Formula & Space group & System & Theory & Result \\
\hline
half-Heusler HfRhBi & - & - & LDA & formation energy from the elements -0.70 eV/atom \\
hafnium indium nitride (Hf2InN) & P6_3/mmc & - & r2SCAN+rVV10 & V/N 16.6 Å³/atom \\
GeIBr2 & C2/m & - & RS-DDH & calculated minimum vertical band gap 4.562 eV \\
Sc4PSe3 & Pm-3m & -1% biaxial strain in the (111) plane & r²SCAN & lowest ω_opt(Γ) (< 0 if imaginary) 81.33 cm⁻¹ \\